DD-r²SCAN predicts that C on O's site next to a vacancy of O in monoclinic HfO2 (P21/c) (on the O site with 4 Hf neighbours at a mean 2.20 Å and the O site with 3 Hf neighbours at a mean 2.08 Å, net spin 1 μB at charge -1 and 0 μB at charge -2, in a metastable form at charge -2) (remark: such values missed their lab check) has an E_rel (q = -1, from the q = -2 geometry) of 1.01 eV, a Huang-Rhys parameter for charge state -1, from the relaxed geometry of charge state -2 of 34, an effective mode energy in charge state -1, one-dimensional -1/-2 configuration coordinate of 24 meV, an E_rel (q = -2, from the q = -1 geometry) of 0.93 eV, a Huang-Rhys parameter for charge state -2, from the relaxed geometry of charge state -1 of 31 and an effective mode energy in charge state -2, one-dimensional -1/-2 configuration coordinate of 23 meV. DFT (r2SCAN) gives substitutional Sr on the Ga site (Sr_Ga) in beta-gallia (C2/m) (on the Ga site with 6 O neighbours at a mean 2.00 Å, net spin 2 μB at charge +1 and 1 μB at charge 0, in a metastable form at charge 0) (remark: the same atoms are lower as another defect; one charge would lose its carrier to a band; from an extrapolated curve; such values missed their lab check) an E_rel (q = +1, from the q = 0 geometry) of 0.51 eV and a Huang-Rhys parameter for charge state +1, from the relaxed geometry of charge state 0 of 12.